At the r2SCAN ΔSCF on r2SCAN+rVV10 geometries level, an O atom (in HO2; bonded to O, and to Si of the surface) of reacted O3 (split into OH (with H from the slab, on Si) and HO2 (with H from the slab, on Si)) on α-cristobalite SiO₂(101) with surface Si-H at 4.9 per square nanometre (at a coverage of 0.61/nm²) (remark: not checked against measurements; other products may be lower) shows an initial-state (IS) contribution to the O 1s core-electron binding energy (CEBE) shift from O bound to another O atom in gaseous O₃ of -1.83 eV.